DFT results

r²SCAN gives La2IrAu3Ga4 (P-4m2) a density of 10.98 g/cm³, a cohesive energy of 4.40 eV/atom and a states at Fermi level of 0.48 per eV per atom.

r2SCAN+rVV10 predicts that CuI2Cl4 (Iba2) has a density of 3.74 g/cm³, an energy above competing phases of 81 meV/atom and a cohesive energy of 2.16 eV/atom.

r2SCAN+rVV10 predicts that Fr2AgTaSe4 (C2) has a density of 6.12 g/cm³ and an energy above competing phases of -20 meV/atom.

In experiments on Bi2CuO4 (P4/ncc), the density is 8.64 g/cm³ (kusachiite, X-ray density). r2SCAN+rVV10 predicts that kusachiite (copper bismuth oxide) has a density of 8.79 g/cm³, an energy above competing phases of -25 meV/atom and a cohesive energy of 4.16 eV/atom.

r2SCAN+rVV10 gives Sc3PS3 (Pm-3m) a density of 3.12 g/cm³, an energy above competing phases of 109 meV/atom and a cohesive energy of 5.59 eV/atom.

r2SCAN+U gives Li3Fe2P3O8 (Pm) a density of 2.97 g/cm³ and an energy above competing phases of 356 meV/atom.

r2SCAN+U predicts that Li13Co6FeO20 (Cm) has a density of 4.28 g/cm³.

rev-vdW-DF2 gives Ac2SnI2 (R-3m) a density of 6.31 g/cm³ and an energy above competing phases of 3 meV/atom.